First-principles data

Y2Si4CN6 (P21/c, monoclinic) was studied in an optimally tuned hybrid (PBE-based), where its tuned share of exact exchange at short range equals 24.5 % and its spread of the Wannier function that it's tuned on equals 1.65 Å².
the WMo3(221) surface (Fm-3m, cubic) was studied in r2SCAN, where its surface energy equals 3.34 J/m2.
Cs2TeO2F4 (I4/mmm, tetragonal) was studied in r2SCAN, where its density equals 4.26 g/cm³, its energy above competing phases equals -61 meV/atom and its cohesive energy equals 3.68 eV/atom.
Hf6In2N (Fm-3m, cubic) was studied in r2SCAN, where its net moment equals 0.00 μB/atom.